First-principles data

formula	space group	system	theory	remark	work function φ [eV]
Y5Bi4Te	I4/m	(110) surface, 13.9 Å film	GAM	-	3.57
(1 1 0) Ga1 Ru2 W1 surface	P4/mmm, no. 123	4.2 Å thick film	LDA	-	5.11
(0 1 0) Ir2 Ti1 surface	Cmmm, no. 65	11.8 Å thick film	TM	-	5.03
(10-10) Pd1 Pt1 Sb2 surface	P-3m1, no. 164	7.1 Å thick film	v2-sregTM	-	4.70
(1 0 0) Co2 Ga5 La1 surface	Immm, no. 71	4.0 Å thick film	HSE06	-	3.79
Mg6CuZn	I4/mmm	(100) surface, 6.6 Å film	PBEsol	-	3.77
(1 1 1) L12 YbTl3 surface	-	10.9 Å thick film	HSEsol	doubtful	3.73
(1 0 0) As1 O1 Y1 surface	Imm2, no. 44	7.8 Å thick film	LDA	-	3.37
(1 0 0) Al2 Ni1 surface	C2/m, no. 12	19.3 Å thick film	PBEsol	-	4.47
(1 1 0) Au1 Ni1 Pd2 surface	P4/mmm, no. 123	3.9 Å thick film	GAM	-	4.92
HfSi2	-	(0001) film, about 11 Å thick	PBEsol	-	3.60
(11-20) Ga2 Ir2 Mg1 Sc1 surface	P-3m1, no. 164	8.7 Å thick film	HLE17	-	4.80